DFT results

DD-RSH-CAM gives Cd₅S₄Te (I4̄) a calculated smallest direct gap of 2.075 eV. In experiments on CdS0.8Te0.2 (alloy, wurtzite, P63mc), the optical gap is 2.0 eV (film, direct allowed transition, optical transmission).